Computed values

* tetragonal AlCdGaSe4 [I-4, No. 82]: LAK electron effective mass 0.20 m_e